{"compound": "hexagonal CuSn", "space_group": "P6/mmm", "method": "TPSS", "density of states N(E) averaged over approximately E_F ± 0.2 eV [states/eV per atom]": 0.395, "E − E(P63/mmc) [meV atom⁻¹]": 74.37}
{"compound": "NiCo3", "space_group": "Pm-3m", "method": "PBEsol", "density of states N(E) averaged over approximately E_F ± 0.2 eV [states/eV per atom]": 1.086, "Fermi velocity averaged over the Fermi surface [10⁵ m/s]": 3.152, "degree of spin polarisation around E_F [%]": -71.27, "highest spin magnetic moment among all atomic sites [μB]": 1.649}